Calculated properties

According to PBE+D3(BJ), AsPN2Cl4 [#8] ([010] axis strained uniaxially by +3%) has an average volume per atom of 25 Å³ per atom.
At the PBEsol level, SnSi5Ge6 [#5] ([010] axis strained uniaxially by +2%) shows an average volume per atom of 23 Å³ per atom.